Simulation summary

| Crystal | System | Functional | Remark | Initial-state Ga 1s binding-energy shift (relative to its element's mean in the defect-free film) [eV] | Initial-state Ga 1s binding-energy shift (relative to the same atom without the defect) [eV] |
|---|---|---|---|---|---|
| low-density non-crystalline InGaZnO4 (mass density 5.53 g/cm³) | Ga atom (bonded to 4 O; 2.45 Å from the defect) at interstitial H (charge -1; as H on metal; nearest metals Ga at 1.5 Å, Ga at 2.5 Å, Zn at 2.8 Å, Ga at 3.3 Å and Ga at 3.4 Å) | DFT-r2SCAN | not checked against measurements; a learned potential made the glass; usually not the lowest form at this charge; includes a lasting rearrangement of the glass; without the cell's charged background, about 0.2 eV higher per unit of positive charge; with the core hole its sign may differ | -0.16 | -0.05 |
| a-In–Ga–Zn–O with cation ratio In:Ga:Zn = 2:2:1 | Ga atom (bonded to 5 O; 2.70 Å from the defect) at interstitial H (charge -1; as a hydroxyl; nearest metals Zn at 2.3 Å, Zn at 2.4 Å, Ga at 2.7 Å, Zn at 2.7 Å and Ga at 2.7 Å) | DFT-r2SCAN | not checked against measurements; a learned potential made the glass; the structure isn't a minimum in HSE06; metals trap two of the electrons, and in HSE06 such forms are almost never as stable as charge +1; without the cell's charged background, about 0.2 eV higher per unit of positive charge; with the core hole its sign may differ | -0.03 | 0.07 |
| a-In–Ga–Zn–O with cation ratio In:Ga:Zn = 1:4:1 | Ga atom (neighbours O at 1.81, 1.81 and 1.90 Å; H at 1.59 Å; nearest metal Zn at 3.11 Å; 1.59 Å from the defect) at an O vacancy holding one H (charge +1; as H on metal; the missing O was bonded to 3 Ga; nearest metals Ga at 1.8 Å, Ga at 2.0 Å, Ga at 2.1 Å, Ga at 2.8 Å and Ga at 3.4 Å) | DFT-r2SCAN | not checked against measurements; a learned potential made the glass; without the cell's charged background, about 0.2 eV higher per unit of positive charge; with the core hole its sign may differ | -0.13 | 0.15 |
| a-In–Ga–Zn–O with cation ratio In:Ga:Zn = 3:1:2 | Ga atom (bonded to 5 O; to 4 O without the defect; 3.33 Å from the defect) at an O vacancy holding one H (charge +1; as H on metal; the missing O was bonded to 4 In; nearest metals In at 2.0 Å, In at 2.3 Å, In at 2.4 Å, In at 2.4 Å and In at 3.4 Å) | DFT-r2SCAN | not checked against measurements; a learned potential made the glass; the structure isn't a minimum in HSE06; includes a lasting rearrangement of the glass; without the cell's charged background, about 0.2 eV higher per unit of positive charge; with the core hole its sign may differ | 0.04 | 0.11 |